Compound; Space group; System; Theory; Volume [Å³/atom]
Hf4NbTa5Si6; P3, No. 143; -; PET-OMAD-S (machine-learned potential); 16.6
SnSi2O6; C222, No. 21; 12 GPa; PET-OMat-S (machine-learned potential); 12.0